First-principles data

Task: estimate the r²SCAN+rVV10 result for a gain peak (mostly the antisymmetric deformation of CH3 bonded to N) in the infrared difference spectrum (after less before, reacting groups only, field normal to the surface, 20 cm-1 line width) of the step N-H* + HfCp(NMe2)3 → N-Hf(C5H5)(NMe2)2* + HNMe2 on (0001)-oriented β-Si₃N₄ with 6.0 NH₂ and 6.0 NH surface species per nm² (1.5 nm² surface cell) (remark: not checked against measurements; the product may have lower forms).
Answer: infrared intensity gained (per cell, as that of one line of the same height) 14 km/mol

Task: estimate the HSE06 (relaxed in HSE06) result for F on O's site in amorphous InGaZnO4 (at an O site originally bonded to Ga at 1.85 Å, Ga at 1.86 Å, Zn at 2.11 Å, Fermi level at the conduction band minimum, against ½F2 and ½O2) (remark: a learned potential made the glass; not checked against measurements; one site in one model).
Answer: formation energy (charge +1) -1.00 eV

Q: What does HSE06 (partly with r²SCAN force constants) + T-matrix and Boltzmann transport give for the point defect Hᵢ in wurtzite aluminum nitride (-1 charge state, 1 × 10²⁰ defects per cm³, excluding scattering by free carriers, isotropic average) (remark: the same calculation in r2SCAN missed its lab check on dopants that give free carriers; the defect's scattering is probably a little low)?
A: The reduction of the lattice thermal conductivity at 300 K is 23 % and the added thermal resistivity at 300 K is 0.87 m K/kW.

Q: What does RPBE ΔSCF on r²SCAN+rVV10 geometries give for a surface Co atom (bonded to H and 9 Co; level with the adsorbate-free surface's top heavy atom; one of 4 alike) beside reacted H2S (split into S (on Co) and 2 × H (on Co)) on bare Co(0001) (coverage 1.19 per nm²) (remark: other products may be lower; about the mean of a spin-split line)?
A: The core-level Co 2p3/2 binding-energy shift (relative to the substrate's own line) is -0.13 eV.

Task: estimate the r²SCAN+rVV10 result for the reaction SiMe3(NHSiMe3) → hmds* + H* (by N-H scission, opening one of the surface's Si-O bonds; SiMe3(NHSiMe3) = hexamethyldisilazane) on SiOCH model surface of methylated a-SiO₂ (2.8 Si-CH₃/nm², 1.4 OH/nm²) (surface cell area 1.45 nm²) (remark: one patch of a glass that a learned potential made; the slab may have a lower form).
Answer: length of the new H-O bond in the product 0.98 Å and length of the new N-Si bond in the product 1.73 Å

Task: estimate the r²SCAN+rVV10 result for W lattice-matched in-plane to an Ti(0001) substrate (2 atomic layers) (remark: the slab's magnetism may be an artefact).
Answer: work function 4.60 eV, shortest distance from the first layer to substrate Ti 2.68 Å, magnitude of the top layer's Hirshfeld spin moment per atom 0.00 μB and top layer's d-band centre relative to the Fermi level 0.14 eV

Task: estimate the r²SCAN+rVV10 result for Sc-substituted wurtzite AlN (41.7% cation-site substitution) ((0001) film, equibiaxial strain -2%, one SQS realization, cell contents Al₂₈Sc₂₀N₄₈) (remark: not checked against measurements).
Answer: static permittivity perpendicular to c (at fixed strain) 9.60 and static permittivity along c (at fixed strain) 12.31

Q: What does HSE06 give for molybdenum borocarbide (space group Cmcm, no. 63) (r²SCAN geometry, c < a < b setting) (remark: the lattice has imaginary phonons at 295 K in one or more functionals)?
A: The product ρλ of resistivity and mean free path (constant mean free path, along a) is 8.70 ×10⁻¹⁶ Ω m², the product ρλ of resistivity and mean free path (constant mean free path, along b) is 25.6 ×10⁻¹⁶ Ω m², the product ρλ of resistivity and mean free path (constant mean free path, along c) is 9.23 ×10⁻¹⁶ Ω m² and the product ρλ of resistivity and mean free path (constant mean free path, from the conductivity's mean over directions) is 11.4 ×10⁻¹⁶ Ω m².

Q: What does RPBE//rev-vdW-DF2 give for the reaction (Cp)* → cyclo[CCHCHCHCH]* + H* on Si-terminated NbSi2(10-12) (remark: not checked against measurements; the surface itself rearranges)?
A: The reaction energy (each species adsorbed separately) is -0.25 eV.

Task: estimate the optB88-vdW//r²SCAN+rVV10 result for the reaction MoCl5 → MoCl4* + Cl* at a full inhibitor layer of 3-hexyne (bound by hexyne + H* → C6H11*; 2.7 per nm²) on amorphous MoO3 with 4.1 OH per nm² (a model of molybdenum's native oxide) (1.46 nm² cell) (remark: not checked against measurements; an unconfirmed saddle; may be too low, as electrons probably enter the slab's coarsely sampled conduction band; one patch of a glass that a learned potential made).
Answer: transition-state energy (relative to the separated reactants) -1.07 eV and shift of the transition-state energy by the inhibitor (inhibited less uninhibited surface, each at its best site) -0.19 eV

Task: estimate the r²SCAN result for an O atom (bonded to 3 In and 1 Ga; 3.27 Å from the defect) at an O vacancy (charge 0; the missing O was bonded to 1 In and 2 Ga; nearest metals In at 1.7 Å, Ga at 1.8 Å, Ga at 2.5 Å, Ga at 3.3 Å and In at 3.4 Å) in amorphous InGaO_x (In/Ga = 2/1) (remark: not checked against measurements; a learned potential made the glass; includes a lasting rearrangement of the glass; with the core hole its sign may differ).
Answer: initial-state O 1s binding-energy shift (relative to its element's mean in the defect-free film) 0.42 eV and initial-state O 1s binding-energy shift (relative to the same atom without the defect) -0.16 eV

Task: estimate the HSE06 result for interstitial O in bixbyite In2O3 (space group Ia-3) (charge -1, spin 1/2, about C1 symmetry, nucleus: O with 4 In at 2.10 to 2.42 Å and 1 O at 2.23 Å, 2.23 Å from the atom with the most spin) (remark: this charge is never the stable one).
Answer: principal ¹⁷O hyperfine value (smallest in size) -29.4 MHz, principal ¹⁷O hyperfine value (middle in size) -29.8 MHz, principal ¹⁷O hyperfine value (largest in size) -159 MHz and core-polarization part of the isotropic ¹⁷O hyperfine coupling 37.1 MHz

Q: What does GGA-PBEsol give for the point defect Al_Si in B20 cobalt monosilicide (remark: not checked against measurements)?
A: The lowest principal value of the elastic dipole (positive if it expands the crystal) is 2.4 eV, the middle principal value of the elastic dipole (positive if it expands the crystal) is 2.4 eV and the highest principal value of the elastic dipole (positive if it expands the crystal) is 5.1 eV.

Task: estimate the PBEsol on HSE06 geometries result for the model's 59 O atoms bonded to two Si in the amorphous SiO2 in a stack of nitrogen-containing SiO₂ on the ±(0001) surfaces of 4H-SiC (remark: atoms' shifts narrowly missed their lab check; one small model of the interface).
Answer: mean initial-state O 1s binding-energy shift (relative to the mean line inside the amorphous SiO2) 0.02 eV, lowest initial-state O 1s binding-energy shift (relative to the mean line inside the amorphous SiO2) -0.30 eV and highest initial-state O 1s binding-energy shift (relative to the mean line inside the amorphous SiO2) 0.35 eV

Task: estimate the transition-state theory on RPBE//r²SCAN+rVV10 result for the reaction Cl* + H* → HCl (ligand's removal by adsorbed hydrogen; following HCl → Cl* + H*) on clean iridium (111) surface (1.02 nm² supercell) (remark: not checked against measurements; the products lie above the transition state).
Answer: log10 of the rate constant of crossing the barrier in s⁻¹ (100 °C) 1.9, log10 of the rate constant of crossing the barrier in s⁻¹ (200 °C) 4.4, log10 of the rate constant of crossing the barrier in s⁻¹ (300 °C) 6.0 and log10 of the rate constant of crossing the barrier in s⁻¹ (400 °C) 7.1

Task: estimate the r²SCAN ΔSCF on HSE06 geometries result for an Al atom (bonded to 5 O at 1.78 to 1.95 Å; 1.9 Å into the amorphous Al2O3 from the interface) in a stack of amorphous Al₂O₃ on an amorphous InGaZnO₄ substrate (remark: atoms' shifts narrowly missed their lab check; one small model of the interface; the frozen core made Al's shifts 12% off in test molecules).
Answer: core-level Al 2p binding-energy shift (relative to the mean line inside the amorphous Al2O3) -0.30 eV

Q: What does ωB97M-V/C-PCM//B3LYP-D4 give for the aqueous cleavage of the Si-F bond of Si(OH)3-F by HO2⁻ (keeping its O-O bond) (explicit solvation by 3 further H2O, 1 mol dm⁻³ etchant, by an associative mechanism) (remark: this method missed its lab check; the change with temperature is unreliable)?
A: The log10 of the Eyring rate per bond in s⁻¹ (80 °C, 1 mol/L of etchant) is 8.5.

Q: What does PBE0-D3(BJ)//ωB97X-D3(BJ) give for gaseous TaCl3(OiPr) (name: trichloro(isopropoxo)tantalum) (remark: not checked against measurements)?
A: The vertical ionization energy is 7.07 eV, the adiabatic ionization energy is 6.22 eV, the vertical electron affinity is 0.78 eV, the adiabatic electron affinity is 1.35 eV and the anion vertical detachment energy is 2.20 eV.

Task: estimate the GGA-PBEsol result for a 6-atom In cluster on Ru(0001), with a full layer of H in fcc hollows (unreacted with the surface) (remark: the same calculation in r2SCAN+rVV10 missed its lab check; a larger cell may hold a lower, longer shape).
Answer: energy of the heaped or upright form less the flat-lying form 0.26 eV

Q: What does r²SCAN+rVV10 give for Ba-alloyed SrTiO₃ perovskite with 1 Ba on the Sr sublattice per 4 formula units ((001) film clamped to the lattice of SrMoO3, space group Pmm2, pseudocubic axes a ≤ b) (remark: not checked against measurements; for one orientation of the dopants)?
A: The lattice constant a is 3.961 Å, the lattice constant b is 3.961 Å, the lattice constant c is 3.893 Å, the volume per formula unit is 61.09 Å³ and the mean bond angle at the anions that join octahedra is 173.8 degrees.

Q: What does B2GP-PLYP-D3(BJ)//ωB97X-D3(BJ) give for gaseous BMe2(NMe3) (name: dimethyl(trimethylamine)boron) (remark: not checked against measurements)?
A: The vertical ionization energy is 5.03 eV and the adiabatic ionization energy is 4.13 eV.

Task: estimate the r²SCAN+rVV10 on rescaled rev-vdW-DF2 geometries result for one Mo-for-Si substitution 5.3 Å deep in ZrSi₂(021) with Si termination (axes c < a < b, Mo relaxes off the site) (remark: the same calculation in rev-vdW-DF2 missed its lab check on pure metals).
Answer: substitution energy (Mo taken from solid Mo, Si returned to solid Si) 2.73 eV

Task: estimate the r²SCAN+rVV10 result for an unsupported (110) nanosheet of 10 cation layers taken from cubic rock-salt MgO (Fm-3m) (2×2 lateral supercell (A = 50 Å²), top and bottom surfaces each carrying 2 HCl) (remark: not checked against measurements).
Answer: mean bond length in cation layer 1 (counted from the surface, mean of both faces) 2.128 Å, mean bond length in cation layer 2 (counted from the surface, mean of both faces) 2.065 Å, mean bond length in cation layer 3 (counted from the surface, mean of both faces) 2.098 Å, mean bond length in cation layer 4 (counted from the surface, mean of both faces) 2.091 Å and mean bond length in cation layer 5 (counted from the surface, mean of both faces) 2.094 Å

Q: What does r²SCAN+rVV10 give for the reaction Al* + 3 F* + 3 Ga(NMe2)3(g) → Al vacancy + Al(NMe2)3(g) + 3 GaF(NMe2)2(g) at a top Al atom (originally bonded to 3 F and 3 O) on fluorinated α-phase Al₂O₃(0001) with 10.2 F per square nanometre (with surface reconstruction, 1.37 nm² surface cell) (remark: this method missed its lab check on which materials etch; the starting site has a lower form; the surface has many rebuilt forms, and lower ones may exist)?
A: The overall reaction energy per atom removed is 5.70 eV.